Simulation summary

Within HSE, Ta_{Mo} (site 4 of 4) in ordered MoGe0.75Si1.25 (space group P4mm) (substitution level 1/16) is found to have a substitutional energy of 0.38 eV. Within r²SCAN, a neutral Pt-on-Sc antisite (11-fold site) in Sc6PtTe2 (space group P31m) (27-atom cell) is found to have an average displacement of first-nearest-neighbor atoms away from the defect site of -0.047 Å and a maximum atomic displacement in the host lattice of 0.663 Å. Within GAM, FeF3 (space group I41/amd) is found to have a calculated widest band gap in the vicinity of the Fermi level of 1.714 eV and a calculated HOMO-LUMO energy gap ΔE_HL of 1.714 eV. F_{C} in rocksalt TiC (space group Fm-3m) (substitution level 1/27) was studied in r²SCAN, where its near-Fermi-level density of states (DOS, window half-width ≈ 0.4 eV) equals 0.184 states/eV per atom. BiKSTe (space group R3m) was studied in SG4, where its ⟨ε_∞⟩ equals 9.935 and its long-wavelength index of refraction (isotropic average) equals 3.152. Sn12LaCa3 (space group P4/mmm) was studied in vdW-DF2, where its near-Fermi-level density of states (DOS, window half-width ≈ 0.4 eV) equals 0.463 states/eV per atom. Neutral Zn_{i} in Zn3CdCsAs3 (space group Pmm2) (periodic cell with 32 atoms) was studied in r2SCANh (remark: doubtful), where its net μ_spin per cell equals 0.500 μ_B and its max. atomic spin moment m_s equals 0.131 μ_B. Neutral V_{In} (site 1 of 2) in In2Cu4TiMg (space group P4/mmm) (periodic cell with 32 atoms) was studied in GGA-PBEsol, where its near-Fermi-level density of states (DOS, window half-width ≈ 0.4 eV) equals 0.391 states/eV per atom. Bi substituting for Sn in Ag2HgSnS4 (space group Pmn21) (1 in 4) was studied in PBEsol+D3(BJ), where its net μ_spin per cell equals 0.963 μ_B and its max. atomic spin moment m_s equals 0.164 μ_B. Within PET-MAD-S 1.6 (machine-learned potential), Ga4Pd3Ba (space group P4/mmm) is found to have a bulk modulus B_0 of 79 GPa. Neutral Zr_{Pd} in PdCoZr4 (space group P4/mcc) (periodic cell with 24 atoms) was studied in HSE, where its near-Fermi-level density of states (DOS, window half-width ≈ 0.4 eV) equals 0.885 states/eV per atom. Within DFT-LDA, the (110) IrRuSc2 surface (space group Fm-3m) (t_film = 4.5 Å) (remark: doubtful: it includes the strain energy of another functional's geometry) is found to have a surface energy per unit area of 2.19 J/m². Zn3Pd4Mn (space group Pmmm) was studied in GGA-PBEsol, where its average volume per atom equals 13.9 Å³/atom. A neutral As-on-Sb antisite (site 4 of 4) in In8PAs3Sb4 (space group Pm) (32-atom cell, from the pure elements) was studied in GGA-PBEsol, where its energy of formation equals -0.24 eV. RhCo4Ga5 (space group P4/mmm) was studied in GGA-PBEsol, where its lowest optical-branch frequency at the BZ center (negative for an imaginary mode) equals 73.07 cm⁻¹. Within r²SCAN, B_{N} (4-fold site) in Hf4N5 (space group I4/m) (substitution level 1/20) is found to have a near-Fermi-level density of states (DOS, window half-width ≈ 0.4 eV) of 0.176 states/eV per atom.